| crystal | space group | system | functional | result | expt. |
|---|---|---|---|---|---|
| bismuth aluminum selenide (BiAl2Se4) | #126 | - | HSE06 | calculated least direct gap 3.06 eV; calculated band gap with spin-orbit coupling 2.13 eV | - |
| strontium titanium oxide (SrTiO3) | #160 | - | the study of doping limits (r2SCAN, against HSE06's band edges) | p-type doping limit above the valence-band top 1.09 eV | - |
| osmium palladium antimonide (OsPdSb6) | #12 | - | r2SCANh | formation energy -0.25 eV/atom | - |
| Ag2GeS4Zn | #121 | - | HSE06 | calculated band gap 1.72 eV | band gap = 2.5 eV (tetragonal) |
| strontium gallium oxide (Sr3Ga2O6) | #139 | - | r2SCAN, harmonic | lowest optical phonon at Γ (negative if imaginary) by r2SCAN 86 cm⁻¹; highest phonon at Γ without the LO shift by r2SCAN 651 cm⁻¹; lowest phonon among the waves that double the cell (negative if imaginary) by r2SCAN 52 cm⁻¹; most imaginary phonon (negative, or 0 if there is none) by r2SCAN 0 cm⁻¹; top of the phonon spectrum by r2SCAN 696 cm⁻¹; mean phonon frequency by r2SCAN 290 cm⁻¹ | - |
| Pr-Cu-Ga compound PrCu4Ga8 | #139 | - | r2SCAN | volume 15.6 Å³/atom | - |
| Ba7CrNb4V4O24 | C2 | - | HSE06 | density 6.23 g/cm³; energy above competing phases 46 meV/atom | - |
| tungsten germanide (WGe63) | #215 | - | r2SCAN | magnetic moment 0.00 μB/atom | - |
| Rb-Ga-Sn compound RbGaSn3 | #107 | - | r2SCAN+rVV10 | elongation of the equilibrium shape 1.06; flatness of the equilibrium shape 1; share of the equilibrium shape on its main form of face 38 %; mean surface energy of the equilibrium shape 0.50 J/m²; formation energy of a 5 nm particle -0.054 eV per atom; sphericity of the equilibrium shape 0.95 | - |
| γ-AlTi | #123 | no spin | r2SCAN | volume 16.1 Å³/atom | - |
| aluminum zirconium oxide (Al2ZrO5) | #63 | - | r2SCAN | calculated band gap 5.34 eV | - |
| Ta-Mo-Co compound Ta3MoCo2 | #42 | (110) surface plane, no spin | r2SCAN | work function 4.37 eV | - |
| B2Ga2O7Sr | #63 | (110) surface plane | r2SCAN+rVV10 | surface energy 1.16 J/m2 | - |
| barium bismuth oxide (Ba5Bi2O2) | #123 | - | r2SCAN+rVV10 | density 6.19 g/cm³; energy above competing phases 42 meV/atom; cohesive energy 4.37 eV/atom | - |
| Ti-Fe-Ni compound TiFeNi6 | #123 | (201) surface plane | RPBE | adsorption energy of H by RPBE -0.62 eV | - |
| tetragonal Na3PS4 | - | - | the study of doping limits (r2SCAN, against HSE06's band edges) | n-type doping limit below the conduction-band bottom 1.10 eV | - |